Calculated properties

We ran PET-OMAD-S (machine-learned potential) on a niobium dopant on a molybdenum site (Nb_Mo) in ordered W0.5Mo0.5O3 (P4cc) (1 in 4) and found that its energy of substitution is -0.93 eV.